Computed values

Crystal	Case	Method	Remark	Gibbs free energy of reaction at 100 °C and 1 bar [kJ mol⁻¹]	Gibbs free energy of reaction at 200 °C and 1 bar [kJ mol⁻¹]	Gibbs free energy of reaction at 300 °C and 1 bar [kJ mol⁻¹]	Gibbs free energy of reaction at 400 °C and 1 bar [kJ mol⁻¹]
the gas-phase oxidative addition Cu(hfac) + Si2H6 → Cu(SiH3)2(hfac)	hfac: hexafluoroacetylacetonate	ωB97M-V//ωB97X-D3(BJ)	this method missed its lab check on transition metals' reaction enthalpies; the bond is only partly broken in the product	-20.8	-4.0	12.8	29.5
gas-phase reaction SiCl3(CH2CH2CH3) + Si(OH)(OSiH3)3 → SiCl2(OH)(CH2CH2CH3) + SiCl(OSiH3)3	second reactant: a molecular model of a lone silanol; surface modeled: silica	ωB97M-V//ωB97X-D3(BJ)	not checked against measurements	-1.5	-0.7	0.2	1.0